First-principles data

r2SCAN predicts that an O atom (bonded to 1 In and 3 Zn; 2.96 Å from the defect) at interstitial H (charge -1; as H on metal; nearest metals Zn at 1.7 Å, In at 1.8 Å, Zn at 2.7 Å, Zn at 2.8 Å and Zn at 2.8 Å) in amorphous indium zinc oxide with an atomic In:Zn ratio of 1:1 (remark: not checked against measurements; a learned potential made the glass; usually not the lowest form at this charge; without the cell's charged background, about 0.2 eV higher per unit of positive charge; with the core hole its sign may differ) has a ΔE_B(O 1s, initial state) with respect to the pristine-film O average of 0.25 eV and an initial-state ΔBE(O 1s) vs. the same atom without the defect of -0.14 eV. ωB97M-V//ωB97X-D3(BJ) predicts that the gas-phase dissociation HfF4(NCMe) → HfF4 + MeCN (NCMe: acetonitrile) (remark: not checked against measurements) has a D_0 of 0.82 eV. RPBE on rescaled rev-vdW-DF2 geometries gives Ga in place of one Ir atom 0.6 Å below the Si-terminated IrSi(011) surface (axes b < a < c, Ga relaxes off the site) (remark: the same calculation in rev-vdW-DF2 missed its lab check on pure metals; reference state: a whole plane shifted sideways, so it may depend on the slab's size) an energy of the impurity at this site relative to the same kind of site 3.5 Å deep (negative means more stable here) of -0.52 eV. r2SCAN predicts that a Ga atom (bonded to 4 O at 1.79 to 1.89 Å) in non-crystalline InGaZnO₄ formed by cooling at 3 kelvin per picosecond (sample 3, generated by quenching, no defect introduced) (remark: such values missed their lab check; a learned potential made the glass) has a ⁷¹Ga quadrupolar coupling constant C_Q of -21.0 MHz and a quadrupole asymmetry parameter η of 0.52. HSE06 gives an Auᵢ center in monoclinic HfO₂ (space group P2₁/c) (M_tot = 1 μ_B at q = +2, M_tot = 0 μ_B at q = +1) (remark: one charge is never the lowest (negative U); other motions may carry the capture; one vibration describes it poorly; such barriers missed their lab check, and real ones can be far lower) a Marcus barrier for conduction-band electron capture by the +2 charge state of 0.50 eV. transition-state theory on r2SCAN+rVV10 predicts that MoCl5 adsorbed on a full inhibitor layer of ethanol (bound by EtOH → C2H5O* + ½ H2; 5.7 per nm²), less one molecule per cell, on Ru (0001), bare (10 Pa gas pressure, 1.57 nm² cell) (remark: not checked against measurements; the inhibitors move aside, over an unknown barrier; with estimated vibrations) has a base-10 logarithm of the equilibrium fractional coverage of the intact adsorbate at 400 °C, without reactions of 0.0. LDA predicts that polar orthorhombic (Pca21) Hf0.5Zr0.5O2 with Ca on 3.12% of the cation sites, compensating vacancies on 1.56% of the O sites and uncompensated vacancies on 3.12% of the O sites (stress-free, one quasi-random Zr16Hf15CaO61 cell) (remark: not checked against measurements) has an arithmetic mean of the Voigt and Reuss bulk moduli of 225 GPa and an arithmetic mean of the Voigt and Reuss shear moduli of 104 GPa. optB88-vdW//PBE0-D3(BJ) gives the gas-phase reaction Ru(acac)3 → Ru(acac)2(CH3) + CH3C(O)CHCO (acac: acetylacetonate) (remark: not checked against measurements) a molar enthalpy of reaction at 298 K of 230.4 kJ mol⁻¹. rev-vdW-DF2//r2SCAN+rVV10 gives the reaction Mg(C5H5)2(g) + H* → MgC5H5* + C5H6(g) (exchange with a surface group; the molecule's C atom bonds to the surface group's H atom, and the rest of the molecule stays on the surface) at a surface N atom on H-covered Al0.25Ga0.75N(000-1) (H on three top atoms in four, 1.04 nm² cell) (remark: not checked against measurements; crowded by its periodic images; one random arrangement of the alloy) an activation energy from an intermediate of 1.30 eV, a ΔE‡ measured from the infinitely separated reactants of 0.39 eV and an activation energy of the reverse reaction starting from an intermediate of 0.61 eV. r2SCAN ΔSCF on r2SCAN+rVV10 geometries predicts that a Sn atom (bonded to 4 O, and to 2 O of the surface) of intact adsorbed Sn(OMe)4 on hydroxylated α-cristobalite SiO₂(101) (single silanols, 4.9 OH/nm²) (adsorption density 0.61 nm⁻²) (remark: not checked against measurements) has a core-level Sn 3d5/2 binding-energy shift (relative to Sn bonded to 4 O in gaseous Sn(OMe)4) of -0.20 eV, an initial-state part of the Sn 3d5/2 shift (relative to Sn bonded to 4 O in gaseous Sn(OMe)4) of 0.51 eV and a final-state (screening) part of the Sn 3d5/2 shift (relative to Sn bonded to 4 O in gaseous Sn(OMe)4) of -0.71 eV. ωB97M-V//ωB97X-D3(BJ) gives the Br⁻ + InFBr⁺ ion-pair channel of gas-phase InFBr₂ under electron impact (remark: not checked against measurements) a thermochemical onset at 0 K of 8.16 eV. r2SCAN predicts that an In atom (bonded to 4 O; 3.71 Å from the defect) at an O vacancy holding one H (charge +1; as H on metal; the missing O was bonded to 3 In; nearest metals In at 2.1 Å, In at 2.3 Å, In at 2.5 Å, In at 3.1 Å and In at 3.2 Å) in amorphous In-Zn oxide (In:Zn = 5:1) (remark: such values missed their lab check, which had only other elements; a learned potential made the glass) has a ¹¹⁵In quadrupolar coupling constant C_Q of -144 MHz and a quadrupole asymmetry parameter η of 0.88. B2GP-PLYP-D3(BJ)//ωB97X-D3(BJ) gives the CF + CF dissociation channel of the isolated C₂F₂ molecule (parent molecule: difluoroacetylene) (remark: not checked against measurements) a D_0 of 4.92 eV. r2SCAN+rVV10 gives a surface Rh atom (bonded to 9 Rh, and to N of the adsorbate; 0.1 Å above the adsorbate-free surface's top heavy atom) beside intact adsorbed aniline on bare (111)-oriented rhodium surface (adsorption density 1.01 nm⁻²) a min. Rh-Rh bond distance of 2.65 Å, a maximum Rh–Rh bond length of 2.76 Å and a distance from surface Rh to the bonded N atom of the adsorbate of 2.17 Å. HSE06 gives S on Si's site next to a vacancy of Si in diamond cubic Si (space group Fd-3m) (charge -1, spin 1/2, about Cs symmetry, nucleus: Si with 3 Si at 2.36 to 2.43 Å, with the most spin, mean of 2 alike) (remark: sensitive to the k-mesh; rough, as it's sensitive to the k-mesh; the isotropic part lacks core polarization) an isotropic hyperfine constant a(²⁹Si) of -517 MHz and an anisotropic HF interaction constant b for ²⁹Si (defined by A∥ = a + 2b) of -20.0 MHz. PBEsol on HSE06 geometries gives a P_N center in beta-Si₃N₄ (charge -1, spin 1/2, on the N site with 3 Si at a mean 1.74 Å, about C1 symmetry, nucleus: Si with 4 N at 1.73 to 1.75 Å, 3.16 Å from the atom with the most spin) (remark: this charge is never the stable one) a Voronoi spin population of the atom of 0.025 electrons. harmonic transition-state theory on rev-vdW-DF2 gives the reaction NiCp(NO)* → Ni(Cp)* + NO* on Al/Ni-terminated NiAl(110) (remark: this method missed its lab check on barriers) a log10 of the forward rate coefficient in s⁻¹ at 200 °C of 7.1, a log10 of the forward rate coefficient in s⁻¹ at 300 °C of 8.2, a log10 of the forward rate coefficient in s⁻¹ at 400 °C of 8.9, a log10 k_b (s⁻¹ per site, unit coverages) at 300 °C of 7.9 and a log10 of the reactive sticking probability at 300 °C of 0.0. r2SCAN predicts that Zr solute at the Σ5(210)[001] STGB in fcc Cu (solute at the Cu site with the most free volume, 1 atom per 0.86 nm²) (remark: this method missed its lab check) has a solute segregation energy, referenced to a substitutional site in bulk Cu (negative values favour segregation) of -0.99 eV. ωB97M-V//ωB97X-D3(BJ) predicts that the gas-phase dissociation TiCl2Br2⁺ → TiCl2Br + Br⁺ (remark: not checked against measurements; unsure, as CCSD(T) disagrees) has a fragmentation energy at 0 K of 4.11 eV. PBEsol + Boltzmann transport with a constant mean free path predicts that NaCl-type YSb (structure optimized with r2SCAN) (remark: not checked against measurements; without dispersion, so weakly bound layers or chains may lie too far apart) has a relative resistivity change in a transverse magnetic field (orbital effect, averaged over three axes, B times mean free path of 100 T nm) of 1.4 %, a relative resistivity change in a transverse magnetic field (orbital effect, averaged over three axes, B times mean free path of 1000 T nm) of 78 %, an orbital contribution to the longitudinal magnetoresistance at Bλ = 100 T nm, averaged over x, y and z of 0.11 % and an orbital contribution to the longitudinal magnetoresistance at Bλ = 1000 T nm, averaged over x, y and z of 2.0 %. rev-vdW-DF2 predicts that Al/Sc-terminated Al₃Sc(111) with adsorbed AlBr₃ (remark: this method missed its lab check on binding energies) has a Gibbs adsorption energy within the harmonic approximation at 200 °C and 10 Pa of -0.79 eV, a Gibbs adsorption energy within the harmonic approximation at 300 °C and 10 Pa of -0.54 eV and a Gibbs adsorption energy within the harmonic approximation at 400 °C and 10 Pa of -0.29 eV. r2SCAN predicts that a Zn atom (bonded to 4 O; 3.86 Å from the defect) at an O vacancy holding two H (charge 0; as two H on metals; the missing O was bonded to 3 In; nearest metals In at 1.9 Å, In at 2.2 Å, In at 2.3 Å, Zn at 2.9 Å and Zn at 3.2 Å) in amorphous In-Ga-Zn oxide (In:Ga:Zn = 4:2:3) (remark: not checked against measurements; a learned potential made the glass; with the core hole its sign may differ) has a ΔE_B(Zn 1s, initial state) with respect to the pristine-film Zn average of 0.13 eV and an initial-state ΔBE(Zn 1s) vs. the same atom without the defect of -0.05 eV. rev-vdW-DF2 predicts that the reaction Cu(acac)* → Cu* + acac* on Al-terminated θ-CuAl2(001) (acac: acetylacetonate) (remark: this method puts whole depositions too far uphill; the surface itself rearranges) has an energy change of the surface reaction, each species adsorbed on its own of -0.25 eV. r2SCAN gives an Oᵢ center in 4H-SiC (space group P6₃mc) (4H polytype, charge -2, atom: O with 4 Si at 1.77 to 1.79 Å and 2 C at 2.31 Å, part of the defect) an O Bader charge q (ground state) of -1.74 e. B2GP-PLYP-D3(BJ)//ωB97X-D3(BJ) gives the gas-phase dissociation GaFI2 → GaFI + I (remark: not checked against measurements) a D_0 of 2.86 eV. rev-vdW-DF2 predicts that a parallel bilayer of WS2 on MoS2 in AbA CaC stacking (sites lettered from the bottom, anions in capitals, strained to a common lattice, doped by two symmetric gates, carriers at 300 K, atoms held fixed) (remark: not checked against measurements) has an electronic free energy F_el referenced to AbA BcB stacking at a sheet electron density of 3×10¹³ cm⁻² of -0.02 meV per unit cell. PBE0-D3(BJ)/SMD//B3LYP-D4 predicts that the aqueous cleavage of the Si-O bond of Si(OH)3-OAl(OH)3⁻ (a cluster model of a silicate of Al) by OH⁻ (3 further explicit waters, etchant at 1 mol/L, associative path) (remark: this method missed its lab check; continuum solvation is poor at so high a charge; includes the metal's uptake of water; the metal may hold too few waters; forms with a further bridge, which can be much lower, were left out) has a reactant-complex free energy at 25 °C, referenced to the free reactants of -0.2 kJ mol⁻¹, a Gibbs energy of activation Δ‡G for TS1 measured from the isolated reactants (formation of the Si-O bond, 25 °C) of 61.9 kJ mol⁻¹, a G_rel of the 1st intermediate (adduct, T = 25 °C, referenced to separated reactants) of 50.3 kJ mol⁻¹, a relative Gibbs energy of the adduct INT2 (25 °C, separated reactants as zero) of 76.5 kJ mol⁻¹ and a free energy of the product complex with respect to the isolated reactants at 25 °C of 15.5 kJ mol⁻¹. r2SCAN gives V migration by the vacancy mechanism in Au (space group Fm-3m) (path: the lowest for long-range travel, on Au's site, paired with a vacancy of Au) (remark: a doubtful electronic state; the same calculation in PBEsol missed its lab check) a volume of migration, defined as +∂E_m/∂p of 3.8 Å³, a dE_m/dε for in-plane biaxial strain, (111) plane (ε > 0 in tension, min. over orientations) of -23 meV/%, a highest slope of migration energy vs. tensile biaxial strain in the (111) plane among hop orientations of -17 meV/%, a lower limit over orientations of the slope of hopping barrier versus tensile strain, uniaxial loading along [100] of -59 meV/% and an upper limit over orientations of the slope of hopping barrier versus tensile strain, uniaxial loading along [100] of 26 meV/%. CCSD(T)//ωB97X-D3(BJ) gives the gas-phase dissociation SnHF2 → SnF2 + H (remark: not checked against measurements) a D_0 of 0.78 eV. PBEsol on HSE06 geometries gives the V_N-V_Al complex in wurtzite AlN (space group P6₃mc) (charge +3, spin 3/2, about Cs symmetry, nucleus: N with 3 Al at 1.88 to 1.90 Å, with the most spin, mean of 3 alike) (remark: a state with opposed spins is lower; the ground state is unsure) a ¹⁴N isotropic hyperfine coupling constant of 6.50 MHz, an axial part b of the ¹⁴N hyperfine interaction (A∥ = a_iso + 2b) of 11.0 MHz, a ¹⁴N nuclear quadrupole coupling constant of 5.07 MHz and a Voronoi spin population of the atom of 0.758 electrons. PBEsol gives HfO₂ (polar orthorhombic Pca2₁) doped with Lu on 18.8% of the cation sublattice and charge-balanced by vacancies on 4.69% of O sites (σ = 0, one Hf₂₆Lu₆O₆₁ SQS supercell, coherent polarization reversal with polar/spacer layer exchange) (remark: the same calculation in r2SCAN+rVV10 missed its lab check; the polar phase is strongly distorted; a more distorted form of the stress-free polar phase is lower; real films switch at far lower fields) a homogeneous-switching coercive field from the path's steepest slope, forward of 9.5 MV/cm and a backward-switching intrinsic E_c, from the steepest gradient of the energy–polarization path of 0.9 MV/cm. r2SCAN predicts that interstitial H next to interstitial O in HfZrO4 (space group Pc) (an ordered alloy, in its lowest form at each charge) (remark: not checked against measurements) has a (-1/-3) CTL above the VBM of 3.37 eV, a d(E_T − E_V)/dp, -1/-3 level of 5 meV/GPa and a pressure coefficient of E_C − ε(-1/-3) of 8 meV/GPa.